First-principles data

Formula & Space group & Case & Functional & Remark & D(E) averaged from about 0.4 eV below to about 0.4 eV above E_F [states/eV per atom] \\
\hline
Al1 Ba1 O8 P2 & P-3m1, #164 & V_P^0, 36-atom cell & mBEEF & doubtful: the average over energy may be far from the value at the Fermi level itself, and can even change the other way & 0.492 \\